Calculated properties

DFT (r2SCAN) run on Ca₂RuPdN (P4/mmm, #123) finished: nearest neighbours (Ru–N) = 1.88 Å, nearest neighbours (Ca–N) = 2.46 Å, nearest neighbours (Ca–Pd) = 3.10 Å